First-principles data

Compound; Symmetry; Case; Functional; Minimum C–P interatomic distance in charge state +1 [Å]; Displacement of C from the lattice site in charge state +1 [Å]; Minimum C–P interatomic distance in charge state 0 [Å]; Displacement of C from the lattice site in charge state 0 [Å]; Minimum C–P interatomic distance in charge state -1 [Å]; Displacement of C from the lattice site in charge state -1 [Å]
InAl3P4; P-43m; C on In's site, an ordered alloy; HSE06; 1.98; 0.04; 1.90; 0.46; 1.84; 0.88